Q: What does HISS give for a germanium vacancy close to the Ge(001)/HfO2 interface (0.5 Å into the Ge from interface 1, the upper (001) face of Ge against HfO2, at a site bonded to 2 Ge + 2 O) (remark: one site in one model; includes a wider rearrangement of the stack; the same calculation in HSE06 missed its lab check)?
A: The transition level above valence band of Ge (0/-1) is 0.89 eV.

Q: What does r2SCAN give for a germanium vacancy close to the Ge(001)/SiO2 interface (0.8 Å into the Ge from interface 1, at a site bonded to 2 Ge + 2 O) (remark: one site in one model; one charge is only metastable; a nearby site is lower; a lower state of another sort isn't counted; includes a wider rearrangement of the stack; the carrier is trapped on other atoms nearby; not converged with the cell's size; the same calculation in HSE06 missed its lab check)?
A: The transition level above valence band of Ge (-1/-2) is 0.34 eV.

Task: estimate the HSE06 result for H_i in the interfacial region of GeO2 on Ge(001) (7.7 Å into the Ge from interface 2, bonded to 2 Ge at charge +1, bonded to 1 Ge at charge -1) (remark: one site in one model; its depth differs with its charge; this method missed its lab check).
Answer: transition level above valence band of Ge (+1/-1) 0.34 eV, transition level below conduction band of Ge (+1/-1) 0.32 eV, transition level above valence band of amorphous GeO2 (+1/-1) 3.54 eV and transition level below conduction band of amorphous GeO2 (+1/-1) 1.65 eV